Calculated properties

[DFT-r2SCAN] InGaWO6 (P-421m), Zn substitutional on Ga (Zn(Ga)), 1 in 4 (remark: doubtful): net spin magnetization integrated over the cell = 0.252 μ_B, maximum spin magnetic moment on a single atom = 0.028 μ_B
[r2SCAN+rVV10+SOC] NbPo2H (R3m), freestanding sheet, 3 layers (remark: doubtful): electron affinity χ = 3.61 eV
[MACE-MPA-0 (machine-learned potential)] (101) CaLa2O2 surface (I4/mmm), 12.0 Å film: surface energy γ = 0.49 J/m²
[DFT-PBEsol] (100) LaNiRuGe2 surface (I-4m2), 8.1 Å film (remark: doubtful: the cells may differ in a second way, such as a distortion that only some of them made, so their differences needn't come from the stated change): surface energy γ = 1.55 J/m²
[PET-OMat-S (machine-learned potential)] InAl3As4 (Pmm2): ΘD (elastic) = 331.7 K
[DFT-r2SCAN] Ta3Al (Cmcm): volume per atom = 17.3 Å^3/atom
[SG4] GeAs2Te4 (R-3m), P substitutional on Ge (P(Ge)), 1 in 4 (remark: doubtful: it includes the strain energy of another functional's geometry): ΔE_sub = 1.25 eV
[DFT-PBEsol] delafossite PdCoO2, Si substitutional on O (Si(O)), 1 in 14: density of states within about 0.4 eV of the Fermi energy = 0.492 states/eV per atom, spin polarisation near the Fermi level = 2.48 %, net spin magnetization integrated over the cell = 1.697 μ_B, maximum spin magnetic moment on a single atom = 0.419 μ_B